According to optB86b-vdW, a 5-layer stack of WS2 in AbA BcB CbC BaB AcA stacking (sites lettered from the bottom, anions in capitals) (remark: not checked against measurements) has a mean electrostatic potential at layer 2's atoms minus layer 1's (from the bottom) of -49.8 mV, a mean electrostatic potential at layer 3's atoms minus layer 2's (from the bottom) of -0.5 mV, a mean electrostatic potential at layer 4's atoms minus layer 3's (from the bottom) of -57.2 mV and a mean electrostatic potential at layer 5's atoms minus layer 4's (from the bottom) of -64.4 mV.